1. Chevrel-phase Mo6PbSe8: r²SCAN average volume per atom 21.6 Å3/atom
2. LaCm(PO4)2 (#119): r²SCAN average volume per atom 13.4 Å3/atom